Computed values

crystal	system	method	remark	result
amorphous In-Ga-Zn oxide (In:Ga:Zn = 3:1:2)	O atom (bonded to 2 In and 2 Zn at 1.96 to 2.18 Å), defect-free, quenched sample 4	r²SCAN with semicore states	such values missed their lab check; a learned potential made the glass	electric quadrupole coupling constant C_Q of the O-17 nucleus 1.76 MHz
sapphire (Al2O3)	Ga_Al, charge -1, spin 1/2, about C3 symmetry, nucleus: O with 3 Al at 1.80 to 1.91 Å and 1 Ga at 2.00 Å, 2.0 Å from the atom with the most spin, mean of 3 alike	r²SCAN on HSE06 geometries	this charge is never the stable one	oxygen-17 quadrupole coupling constant (QCC) 1.87 MHz; net spin within the atom's Voronoi cell 0.108 electrons
pristine β-Si3N4(0001)	surface Si atom (bonded to 3 N, and to C of the adsorbate; 0.2 Å below the adsorbate-free surface's top heavy atom; one of 3 alike) beside reacted InMe3 (split into In (on N) and 3 × CH3 (on Si)), coverage 0.67 per nm²	r²SCAN+rVV10	the surface is metastable, as it has a lower form; other products may be lower	d_min(Si–N) 1.71 Å; largest bonded Si–N distance 1.79 Å; Si–C bond length to the adsorbate 1.87 Å
the reaction SiClI* → SiCl* + I* on Ni-terminated δ-Ni2Si(100) (axes b < a < c)	-	harmonic transition-state theory on r²SCAN+rVV10//rev-vdW-DF2	the same calculation in rev-vdW-DF2 missed its lab check on barriers; the saddle has no imaginary mode on a rigid slab	log10 of the backward rate constant in site⁻¹ s⁻¹ at 300 °C and unit coverages 6.7